When CdHgSeTe (11-20) (P3m1) (slab thickness = 4.5 Å) is calculated with DFT-r2SCAN (remark: doubtful: it includes the strain energy of another functional's geometry), the specific surface energy is 0.16 J/m2.
We ran DFT-r2SCAN on lanthanum silver oxysulfide (100) (P4/nmm) (slab thickness = 8.2 Å) and found that its specific surface energy is 0.94 J/m2.
We ran RPBE on WRuO4 (001) (P-421m) (slab thickness = 17.0 Å) (remark: doubtful: it includes the strain energy of another functional's geometry) and found that its specific surface energy is 1.33 J/m2.
We ran PET-OMAD-S (machine-learned potential) on CsLuS2 (11-20) (R-3m) (slab thickness = 7.9 Å) and found that its specific surface energy is 0.42 J/m2.
When W3Ge2Si4 (100) (C2/m) (slab thickness = 17.9 Å) is calculated with r2SCAN+SOC (remark: doubtful: it includes the strain energy of another functional's geometry), the specific surface energy is 2.46 J/m2.
We ran PET-MAD-S 1.6 (machine-learned potential) on the (110) surface of CdSe (Fm-3m) (8.0 Å film) and found that its specific surface energy is 0.54 J/m2.
When In2Ga3As5 (100) (C2) (slab thickness = 18.5 Å) is calculated with MACE-MPA-0 (machine-learned potential), the specific surface energy is 0.71 J/m2.
We ran MACE-MPA-0 (machine-learned potential) on NaAlSi (100) (P4/nmm) (slab thickness = 10.2 Å) and found that its specific surface energy is 0.68 J/m2.
We ran PET-OMat-S (machine-learned potential) on WMoGeSi3 (110) (P4mm) (slab thickness = 4.6 Å) and found that its specific surface energy is 1.83 J/m2.
We ran EAM (force field) on TiW4 (100) (C2/m) (slab thickness = 12.8 Å) and found that its specific surface energy is 3.16 J/m2.
When w-indium(III) nitride (10-10) (slab thickness = 12.4 Å) is calculated with rSCAN (remark: doubtful: it includes the strain energy of another functional's geometry), the specific surface energy is 1.38 J/m2.
We ran MACE-MPA-0 (machine-learned potential) on barium pernitride (010) (C2/c) (slab thickness = 6.5 Å) and found that its specific surface energy is 0.47 J/m2.
We ran DFT-r2SCAN on TiTaAl4 (010) (Amm2) (slab thickness = 3.9 Å) (remark: doubtful: it includes the strain energy of another functional's geometry) and found that its specific surface energy is 1.95 J/m2.
We ran DFT-PBEsol on Li9Al4 (110) (P-1) (slab thickness = 4.3 Å) (remark: doubtful: it includes the strain energy of another functional's geometry) and found that its specific surface energy is 0.82 J/m2.
We ran PET-OMAD-S (machine-learned potential) on WC-type niobium mononitride (11-20) (slab thickness = 5.9 Å) and found that its specific surface energy is 2.78 J/m2.
We ran DFT-PBEsol on the (010) surface of In2O3 (Pbcn) (8.3 Å film) and found that its specific surface energy is 1.42 J/m2.
We ran PW91 on the (100) surface of AlB2N3 (I-4m2) (6.8 Å film) (remark: doubtful: it includes the strain energy of another functional's geometry) and found that its specific surface energy is 2.03 J/m2.
When InAlO3 (010) (Cc) (slab thickness = 6.1 Å) is calculated with PBE+D3 (remark: doubtful: it includes the strain energy of another functional's geometry), the specific surface energy is 1.33 J/m2.
We ran DFT (LDA) on ThPt2Si2 (100) (P4/nmm) (slab thickness = 4.3 Å) (remark: doubtful: it includes the strain energy of another functional's geometry) and found that its specific surface energy is 1.73 J/m2.
When the (100) surface of GeSiO4 (Pmn21) (7.0 Å film) is calculated with PBE+D3(BJ) (remark: doubtful: it includes the strain energy of another functional's geometry), the specific surface energy is 2.57 J/m2.
When tetragonal hafnia (100) (slab thickness = 8.9 Å) is calculated with revPBE, the specific surface energy is 1.24 J/m2.
We ran PET-OMAD-S (machine-learned potential) on the (11-20) surface of Ba2N (R-3m) (8.1 Å film) and found that its specific surface energy is 0.12 J/m2.
We ran DFT (LDA) on phenacite-type germanium(IV) nitride (0001) (slab thickness = 7.8 Å) (remark: doubtful: it includes the strain energy of another functional's geometry) and found that its specific surface energy is 2.37 J/m2.
We ran DFT-PBEsol on HgZnTe2 (11-20) (P3m1) (slab thickness = 9.0 Å) (remark: doubtful: it includes the strain energy of another functional's geometry) and found that its specific surface energy is 0.18 J/m2.
We ran PET-OMat-S+D3(BJ) (machine-learned potential) on the (11-20) surface of InAl2N3 (P3m1) (8.1 Å film) and found that its specific surface energy is 1.93 J/m2.
When B20 cobalt monogermanide (001) (P213) (slab thickness = 11.6 Å) is calculated with DFT-PBE, the specific surface energy is 1.29 J/m2.
When RuFe2Ni (110) (P4/mmm) (slab thickness = 4.2 Å) is calculated with DFT-PBEsol, the specific surface energy is 2.37 J/m2.
When hcp ruthenium metal (10-10) (slab thickness = 9.3 Å) is calculated with DFT-PBEsol (remark: doubtful: it includes the strain energy of another functional's geometry), the specific surface energy is 3.41 J/m2.
We ran PET-OMat-S (machine-learned potential) on beta-lithium aluminide (110) (slab thickness = 4.5 Å) and found that its specific surface energy is 0.66 J/m2.
When Cs2PtC2 (11-20) (P-3m1) (slab thickness = 11.5 Å) is calculated with DFT-PBE, the specific surface energy is 0.23 J/m2.
When the (11-20) surface of Pb5SeTe4 (R-3m) (4.5 Å film) is calculated with DFT-PBE (remark: doubtful: it includes the strain energy of another functional's geometry), the specific surface energy is 0.21 J/m2.
When rutile-type silicon dioxide (110) (slab thickness = 8.8 Å) is calculated with non-SCC DFTB (tight binding), the specific surface energy is 0.68 J/m2. In the lab, SiO2 (amorphous) shows a mean surface energy of 0.259 J/m² (296 K, surface enthalpy, dried precipitated silica gel, heat of solution calorimetry).